DFT results

## Rh4Ir in I4/m
r2SCAN meta-GGA results
principal EFG component Vzz at the Ir site: 0.99 ×10²¹ V/m²
EFG asymmetry parameter η at the Ir site: 0.00
magnitude of the Ir quadrupole coupling constant: 19.5 MHz
highest nuclear quadrupole resonance frequency of iridium: 9.75 MHz

## AlPtPdLa in P-6m2
r2SCAN meta-GGA results
principal EFG component Vzz at the Pt site: 24.2 ×10²¹ V/m²
EFG asymmetry parameter η at the Pt site: 0.00